Simulation summary

Q: What does MACE-MPA-0+D3(BJ) (machine-learned potential) give for Li2BiNbO6 (R3) (+1% biaxial strain in the (10-10) plane)?
A: The total energy per atom referenced to zero strain is 1.521 meV atom⁻¹ and the average in-plane stress (tensile positive) is 2.127 GPa.

Task: estimate the HSE06 hybrid DFT result for LiFeMn2O6 (lithium iron manganese oxide) (#146).
Answer: magnetic moment 0.1 μB/atom

Q: What does DFT-LDA give for Ge2SiN4 (#6)?
A: The volume is 12 Å³/atom.

Task: estimate the PET-OMAD-S (machine-learned potential) result for Li2Zn2AlSb (lithium zinc aluminum antimonide) (#160).
Answer: volume 18 Å³/atom

Task: estimate the HSE06@PBE result for MgCdGa2Al2O8 (#44) (under uniaxial strain of +2% in the [100] direction, other dimensions fixed).
Answer: calculated VBM–CBM gap 4.3 eV

Q: What does LAK give for a two-dimensional structure of CdSn3O4 (cadmium tin oxide)?
A: The mh* (harmonic average over directions) is 5.204 mₑ.

Q: What does optB88-vdW give for ZrSiC2 (#186) ((0001) biaxial strain, ε = -1%)?
A: The electron band mass is 0.48 mₑ.

Q: What does r2SCAN meta-GGA give for SnGe7 (tin germanide) (#25)?
A: The formation energy from the elements is 0.0 eV atom⁻¹.

Q: What does r2SCAN+D3(BJ) give for orthorhombic SiS2 (Ibam)?
A: The softest optical mode frequency at q = 0 (negative if unstable) is 81.09 cm-1.

Q: What does DFT (PBE) give for VWS4 (vanadium tungsten sulfide) (#187)?
A: The electronic density of states near the Fermi level (within about 0.2 eV) is 0.259 states/eV per atom, the degree of spin polarisation around EF is -43.49 % and the maximum local spin moment is 0.940 μB.

Task: estimate the DFT-LDA result for MgCdZn2O4 (magnesium cadmium zinc oxide) (#25) (under biaxial strain of -3% in the (100) plane, other dimensions fixed).
Answer: avg. NN distance rNN 1.934 Å, min. O–1NN distance 1.902 Å and largest O–ligand distance in the first coordination shell 2.133 Å

Task: estimate the r2SCAN+rVV10 result for baddeleyite-type NbNO (remark: doubtful).
Answer: mh* (harmonic average over directions) 1.260 mₑ